According to r2SCAN+rVV10, the 119Sn Mössbauer parameters of Ba2SnTe4 [P2_1/m, #11] has a tin isomer shift referenced to SnO2 or CaSnO3 of 1.73 mm/s, a Sn quadrupole splitting of -0.20 mm/s, an electric field gradient (EFG) Vzz at tin nuclei of 2.37 ×10²¹ V/m² and an EFG asymmetry parameter η at the Sn site of 0.11. At the DFT-r2SCAN level, the 119Sn Mössbauer parameters of Ni8Sn2Sb [Immm, #71] shows a tin isomer shift referenced to SnO2 or CaSnO3 of 1.48 mm/s, a Sn quadrupole splitting of 0.73 mm/s, an electric field gradient (EFG) Vzz at tin nuclei of -8.75 ×10²¹ V/m² and an EFG asymmetry parameter η at the Sn site of 0.15. At the DFT-r2SCAN level, the 119Sn Mössbauer parameters of Sc5SnSi2 [I4/mcm, #140] shows a tin isomer shift referenced to SnO2 or CaSnO3 of 1.69 mm/s, a Sn quadrupole splitting of -0.17 mm/s, an electric field gradient (EFG) Vzz at tin nuclei of 2.08 ×10²¹ V/m² and an EFG asymmetry parameter η at the Sn site of 0.00. According to DFT-r2SCAN, the 119Sn Mössbauer parameters of U2Pd2Sn [P4/mbm, #127] has a tin isomer shift referenced to SnO2 or CaSnO3 of 1.89 mm/s and an EFG asymmetry parameter η at the Sn site of 0.00. According to r2SCAN+rVV10, the 119Sn Mössbauer parameters of GaSnS3 [P2_1, #4] has a tin isomer shift referenced to SnO2 or CaSnO3 of 2.63 mm/s, a Sn quadrupole splitting of 0.30 mm/s, an electric field gradient (EFG) Vzz at tin nuclei of -3.66 ×10²¹ V/m² and an EFG asymmetry parameter η at the Sn site of 0.19. According to DFT-r2SCAN, the 119Sn Mössbauer parameters of La6NiSn2 [Fm-3m, #225] has a tin isomer shift referenced to SnO2 or CaSnO3 of 1.79 mm/s and a Sn quadrupole splitting of 0.00 mm/s. According to DFT-r2SCAN, the 119Sn Mössbauer parameters of ScRuPdSn [F-43m, #216] has a tin isomer shift referenced to SnO2 or CaSnO3 of 1.32 mm/s and a Sn quadrupole splitting of 0.00 mm/s. According to r2SCAN+rVV10, the 119Sn Mössbauer parameters of Rb2SnTe5 [I4/mcm, #140] has a tin isomer shift referenced to SnO2 or CaSnO3 of 1.85 mm/s, a Sn quadrupole splitting of 0.29 mm/s, an electric field gradient (EFG) Vzz at tin nuclei of -3.51 ×10²¹ V/m² and an EFG asymmetry parameter η at the Sn site of 0.01. At the DFT-r2SCAN level, the 119Sn Mössbauer parameters of Ti4AlSnC2 [P-6m2, #187] shows a tin isomer shift referenced to SnO2 or CaSnO3 of 2.04 mm/s, a Sn quadrupole splitting of 2.45 mm/s, an electric field gradient (EFG) Vzz at tin nuclei of -29.6 ×10²¹ V/m² and an EFG asymmetry parameter η at the Sn site of 0.00. At the DFT-r2SCAN level, the 119Sn Mössbauer parameters of Co2InSnO6 [R3, #146] shows a tin isomer shift referenced to SnO2 or CaSnO3 of 0.30 mm/s, a Sn quadrupole splitting of -0.41 mm/s, an electric field gradient (EFG) Vzz at tin nuclei of 4.96 ×10²¹ V/m² and an EFG asymmetry parameter η at the Sn site of 0.00. According to r2SCAN+rVV10, the 119Sn Mössbauer spectrum of Sr3SnS4 [Pmmm] has a tin isomer shift referenced to SnO2 or CaSnO3 of 4.01 mm/s, a Sn quadrupole splitting of 0.19 mm/s, an electric field gradient (EFG) Vzz at tin nuclei of -2.29 ×10²¹ V/m² and an EFG asymmetry parameter η at the Sn site of 0.13. According to DFT-r2SCAN, the 119Sn Mössbauer spectrum of La2Pd3Al4Sn [P-4m2] has a tin isomer shift referenced to SnO2 or CaSnO3 of 1.73 mm/s, a Sn quadrupole splitting of 1.10 mm/s, an electric field gradient (EFG) Vzz at tin nuclei of -13.3 ×10²¹ V/m² and an EFG asymmetry parameter η at the Sn site of 0.00.